DFT results

MACE-MPA-0 (machine-learned potential) gives SnGeSi₂O₈ (No. 71) a ΔH_f of -2.20 eV atom⁻¹.
DFT (LDA) gives PdS₂ (No. 61) (remark: doubtful) a DOS within ~0.4 eV of E_F of 0.222 states/eV per atom.
GFN1-xTB (tight binding) predicts that Sb substituting for Se in a sheet of PtSe2 (7.14% Sb) has a DOS within ~0.4 eV of E_F of 0.255 states/eV per atom.
DFT-PBEsol gives the neutral Ag_Mg defect (site 2 of 2) in Mg₂Ag₃In₃ (No. 187) (periodic cell with 24 atoms) (remark: doubtful) a DOS within ~0.4 eV of E_F of 0.318 states/eV per atom.